formula	system	functional	remark	result
amorphous indium zinc oxide (In:Zn = 1:2 in atomic ratio) with interstitial hydrogen	simulation cell of 156 atoms, sample ID 1, Fermi level at the conduction band bottom, energies vs. ½H2	r2SCAN meta-GGA	a learned potential made the glass; the activation energy is too high, to judge by measurements	E_f + Em (lowest formation energy, long-range migration barrier), q = +1 -0.12 eV
H interstitial in amorphous InGaZnO4	simulation cell of 168 atoms, sample ID 5, Fermi level at the conduction band bottom, energies vs. ½H2	HSE06 hybrid DFT	a learned potential made the glass; the activation energy is too high, to judge by measurements	E_f + Em (lowest formation energy, long-range migration barrier), q = +1 0.33 eV
amorphous indium gallium oxide (In:Ga = 1:2 in atomic ratio) with interstitial hydrogen	simulation cell of 180 atoms, sample ID 7, Fermi level at the conduction band bottom, energies vs. ½H2	HISS	a learned potential made the glass; the activation energy is too high, to judge by measurements	E_f + Em (lowest formation energy, long-range migration barrier), q = +1 0.86 eV
an O vacancy in amorphous In-Ga-Zn oxide (In:Ga:Zn = 1:1:2)	162-atom sample no. 5, Fermi level at the conduction band minimum, against ½O2	HSE06 (relaxed in HSE06)	a learned potential made the glass; not checked against measurements	E_f + Em (lowest formation energy, long-range migration barrier), q = +2 4.15 eV
interstitial H in amorphous In-Ga oxide (In:Ga = 3:1)	180-atom sample no. 3, Fermi level at the conduction band minimum, against ½H2	DD-PBE0	a learned potential made the glass; the activation energy is too high, to judge by measurements	E_f + Em (lowest formation energy, long-range migration barrier), q = +1 0.23 eV
hydrogen interstitial (H_i) in a-In-Ga-Zn-O with In:Ga:Zn = 3:1:1	simulation cell of 168 atoms, sample ID 8, Fermi level at the conduction band bottom, energies vs. ½H2	HISS	a learned potential made the glass; the activation energy is too high, to judge by measurements; the highest saddle's energy is only estimated	E_f + Em (lowest formation energy, long-range migration barrier), q = +1 0.44 eV
V_O defect in amorphous In-Zn oxide, In/Zn = 5/1	simulation cell of 174 atoms, sample ID 6, Fermi level at the conduction band bottom, energies vs. ½O2	HSE06 (relaxed in HSE06)	a learned potential made the glass; not checked against measurements	E_f + Em (lowest formation energy, long-range migration barrier), q = +2 2.57 eV
an O vacancy in amorphous In-Ga-Zn oxide (In:Ga:Zn = 3:1:2)	168-atom sample no. 5, Fermi level at the conduction band minimum, against ½O2	HSE06 (relaxed in HSE06)	a learned potential made the glass; not checked against measurements; the highest saddle's energy is only estimated	E_f + Em (lowest formation energy, long-range migration barrier), q = +2 3.14 eV
an O vacancy in amorphous In-Zn oxide (In:Zn = 1:1)	162-atom sample no. 7, Fermi level at the conduction band minimum, against ½O2	HISS	a learned potential made the glass; not checked against measurements; corrected for the glass's own relaxation	E_f + Em (lowest formation energy, long-range migration barrier), q = +2 3.82 eV
V_O defect in amorphous In-Ga oxide, In/Ga = 2/1	simulation cell of 180 atoms, sample ID 6, Fermi level at the conduction band bottom, energies vs. ½O2	r2SCAN meta-GGA	a learned potential made the glass; not checked against measurements; corrected for the glass's own relaxation	E_f + Em (lowest formation energy, long-range migration barrier), q = +2 2.96 eV
hydrogen interstitial (H_i) in a-In-Ga-Zn-O with In:Ga:Zn = 3:2:1	simulation cell of 174 atoms, sample ID 8, Fermi level at the conduction band bottom, energies vs. ½H2	DD-PBE0	a learned potential made the glass; the activation energy is too high, to judge by measurements	E_f + Em (lowest formation energy, long-range migration barrier), q = +1 0.51 eV
interstitial H in amorphous In-W oxide (In:W = 14:1)	156-atom sample no. 1, Fermi level at the conduction band minimum, against ½H2	HISS	a learned potential made the glass; the activation energy is too high, to judge by measurements	E_f + Em (lowest formation energy, long-range migration barrier), q = +1 0.22 eV
O-site vacancy in amorphous quaternary In–Ga–Zn–O, In:Ga:Zn = 1:2:1	simulation cell of 171 atoms, sample ID 5, Fermi level at the conduction band bottom, energies vs. ½O2	DD-PBE0	a learned potential made the glass; not checked against measurements; corrected for the glass's own relaxation	E_f + Em (lowest formation energy, long-range migration barrier), q = +2 5.47 eV
hydrogen interstitial (H_i) in a-In-Ga-Zn-O with In:Ga:Zn = 2:3:1	simulation cell of 174 atoms, sample ID 7, Fermi level at the conduction band bottom, energies vs. ½H2	HISS	a learned potential made the glass; the activation energy is too high, to judge by measurements	E_f + Em (lowest formation energy, long-range migration barrier), q = +1 0.72 eV
an O vacancy in amorphous In-Ga-Zn oxide (In:Ga:Zn = 1:1:4)	156-atom sample no. 1, Fermi level at the conduction band minimum, against ½O2	DD-PBE0	a learned potential made the glass; not checked against measurements	E_f + Em (lowest formation energy, long-range migration barrier), q = +2 4.70 eV
hydrogen interstitial (H_i) in a-In-Ga-Zn-O with In:Ga:Zn = 2:1:3	mean across samples, EF at CBM, reservoir ½H2	HISS	a learned potential made the glass; the activation energy is too high, to judge by measurements	E_f + Em (lowest formation energy, long-range migration barrier), q = +1 0.46 eV
O-site vacancy in amorphous quaternary In–Ga–Zn–O, In:Ga:Zn = 10:1:1	simulation cell of 177 atoms, sample ID 7, Fermi level at the conduction band bottom, energies vs. ½O2	DD-PBE0	a learned potential made the glass; not checked against measurements; the highest saddle's energy is only estimated; corrected for the glass's own relaxation	E_f + Em (lowest formation energy, long-range migration barrier), q = +2 2.94 eV
amorphous indium zinc oxide (In:Zn = 1:5 in atomic ratio) with interstitial hydrogen	simulation cell of 150 atoms, sample ID 5, Fermi level at the conduction band bottom, energies vs. ½H2	DD-PBE0	a learned potential made the glass; the activation energy is too high, to judge by measurements	E_f + Em (lowest formation energy, long-range migration barrier), q = +1 0.55 eV
amorphous gallium zinc oxide (Ga:Zn = 5:1 in atomic ratio) with interstitial hydrogen	simulation cell of 174 atoms, sample ID 7, Fermi level at the conduction band bottom, energies vs. ½H2	r2SCAN meta-GGA	a learned potential made the glass; the activation energy is too high, to judge by measurements	E_f + Em (lowest formation energy, long-range migration barrier), q = +1 0.83 eV
hydrogen interstitial (H_i) in a-In-Ga-Zn-O with In:Ga:Zn = 2:1:1	simulation cell of 171 atoms, sample ID 3, Fermi level at the conduction band bottom, energies vs. ½H2	DD-PBE0	a learned potential made the glass; the activation energy is too high, to judge by measurements; the highest saddle's energy is only estimated	E_f + Em (lowest formation energy, long-range migration barrier), q = +1 0.53 eV
amorphous gallium zinc oxide (Ga:Zn = 1:1 in atomic ratio) with interstitial hydrogen	simulation cell of 162 atoms, sample ID 3, Fermi level at the conduction band bottom, energies vs. ½H2	r2SCAN meta-GGA	a learned potential made the glass; the activation energy is too high, to judge by measurements	E_f + Em (lowest formation energy, long-range migration barrier), q = +1 0.60 eV
an O vacancy in amorphous In-Ga-Zn oxide (In:Ga:Zn = 1:4:1)	174-atom sample no. 2, Fermi level at the conduction band minimum, against ½O2	r2SCAN meta-GGA	a learned potential made the glass; not checked against measurements	E_f + Em (lowest formation energy, long-range migration barrier), q = +2 3.89 eV
O-site vacancy in amorphous quaternary In–Ga–Zn–O, In:Ga:Zn = 1:3:2	simulation cell of 168 atoms, sample ID 8, Fermi level at the conduction band bottom, energies vs. ½O2	r2SCAN meta-GGA	a learned potential made the glass; not checked against measurements	E_f + Em (lowest formation energy, long-range migration barrier), q = +2 4.04 eV
V_O defect in amorphous In-Zn oxide, In/Zn = 1/3	simulation cell of 153 atoms, sample ID 2, Fermi level at the conduction band bottom, energies vs. ½O2	DD-PBE0	a learned potential made the glass; not checked against measurements	E_f + Em (lowest formation energy, long-range migration barrier), q = +2 3.75 eV
oxygen vacancy in amorphous In2O3	simulation cell of 180 atoms, sample ID 6, Fermi level at the conduction band bottom, energies vs. ½O2	HSE06 (relaxed in HSE06)	a learned potential made the glass; not checked against measurements; the highest saddle's energy is only estimated; corrected for the glass's own relaxation	E_f + Em (lowest formation energy, long-range migration barrier), q = +2 2.38 eV
O-site vacancy in amorphous quaternary In–Ga–Zn–O, In:Ga:Zn = 4:2:3	simulation cell of 168 atoms, sample ID 4, Fermi level at the conduction band bottom, energies vs. ½O2	r2SCAN meta-GGA	a learned potential made the glass; not checked against measurements	E_f + Em (lowest formation energy, long-range migration barrier), q = +2 3.02 eV
hydrogen interstitial (H_i) in a-In-Ga-Zn-O with In:Ga:Zn = 5:1:3	simulation cell of 168 atoms, sample ID 4, Fermi level at the conduction band bottom, energies vs. ½H2	HISS	a learned potential made the glass; the activation energy is too high, to judge by measurements	E_f + Em (lowest formation energy, long-range migration barrier), q = +1 0.49 eV
V_O defect in amorphous In-Ga oxide, In/Ga = 1/5	mean across samples, EF at CBM, reservoir ½O2	HSE06 (relaxed in HSE06)	a learned potential made the glass; not checked against measurements	E_f + Em (lowest formation energy, long-range migration barrier), q = +2 4.47 eV
interstitial H in amorphous In-Ga-Zn oxide (In:Ga:Zn = 2:1:2)	161-atom sample no. 7, Fermi level at the conduction band minimum, against ½H2	HISS	a learned potential made the glass; the activation energy is too high, to judge by measurements	E_f + Em (lowest formation energy, long-range migration barrier), q = +1 0.44 eV
V_O defect in amorphous Ga-Zn oxide, Ga/Zn = 2/1	mean across samples, EF at CBM, reservoir ½O2	r2SCAN meta-GGA	a learned potential made the glass; not checked against measurements	E_f + Em (lowest formation energy, long-range migration barrier), q = +2 4.58 eV
interstitial H in amorphous In-Ga oxide (In:Ga = 1:1)	180-atom sample no. 4, Fermi level at the conduction band minimum, against ½H2	HSE06 (relaxed in HSE06)	a learned potential made the glass; the activation energy is too high, to judge by measurements; the highest saddle's energy is only estimated	E_f + Em (lowest formation energy, long-range migration barrier), q = +1 0.32 eV
hydrogen interstitial (H_i) in a-In-Ga-Zn-O with In:Ga:Zn = 4:1:1	mean across samples, EF at CBM, reservoir ½H2	HSE06 (relaxed in HSE06)	a learned potential made the glass; the activation energy is too high, to judge by measurements	E_f + Em (lowest formation energy, long-range migration barrier), q = +1 0.00 eV